* HfO2 (Pca21), N on O's site next to N on O's site, in its lowest form at each charge: r²SCAN (remark: the supercell may bias an open shell's anisotropy; not checked against measurements) lowest of the three principal elastic dipole components, charge +1, Fermi level pinned to the VBM (positive = lattice dilation) 1.5 eV, P_2 (principal elastic dipole components ordered P_1 ≤ P_2 ≤ P_3, positive = expansive), q = +1, E_F = E_VBM 8.0 eV, largest principal value of the elastic dipole tensor in charge state +1 with the Fermi level at the VBM (positive for lattice expansion) 14.4 eV
* quartz (SiO₂) (No. 154), S-on-O substitution paired with a Hf-on-Si substitution, charge +3, spin 1/2, about C1 symmetry, nucleus: O with 2 Si at 1.62 to 1.63 Å, 2.78 Å from the atom with the most spin: r2SCAN on HSE06 geometries ¹⁷O quadrupolar coupling constant C_Q -5.01 MHz, net spin within the atom's Voronoi cell 0.044 electrons